DFT results

PBEsol on r2SCAN geometries predicts that an O vacancy (3.8 Å into the orthorhombic Hf0.5Zr0.5O2 from the electrode's outer plane that the polarization points away from; nearest its centre are Zr at 1.9 Å, Hf at 2.0 Å and Zr at 2.1 Å) in a stack of TiN(111)/o-Hf0.5Zr0.5O2/TiN(111) heterostructure with extra O at an areal density of 5.6 nm⁻² (remark: atoms' shifts narrowly missed their lab check; one small model of the interface; the oxide has a head-to-head domain wall) has a Zr 3d ΔBE due to the defect (initial state, single atom, r = 3.7 Å from the defect centre) of 0.00 eV and an O 1s ΔBE due to the defect (initial state, single atom, r = 3.7 Å from the defect centre) of -0.01 eV. PBEsol on HSE06 geometries gives interstitial H (charge -1; 1.1 Å into the orthorhombic Hf0.5Zr0.5O2 from the interface; nearest its centre are H at 0.0 Å, Zr at 2.0 Å and Hf at 2.0 Å) in a stack of orthorhombic Hf0.5Zr0.5O2(100) on amorphous SiO2 (remark: atoms' shifts narrowly missed their lab check; one small model of the interface; the alloy is an ordered stand-in) a Zr 3d ΔBE due to the defect (initial state, single atom, r = 2.0 Å from the defect centre) of -0.51 eV, a Hf 4f ΔBE due to the defect (initial state, single atom, r = 2.0 Å from the defect centre) of -0.30 eV, a defect-induced initial-state O 1s binding-energy shift for one atom 2.2 Å from the defect center (lower-valued of 2 site types at that distance) of -0.44 eV, an initial-state ΔBE(O 1s) due to the defect (single atom, higher ΔBE of 2 site types 2.2 Å from defect center) of -0.19 eV, an O 1s ΔBE due to the defect (initial state, single atom, r = 2.3 Å from the defect centre) of -0.22 eV and a defect-induced initial-state O 1s binding-energy shift for one atom 2.5 Å from the defect center (lower-valued of 2 site types at that distance) of -0.39 eV.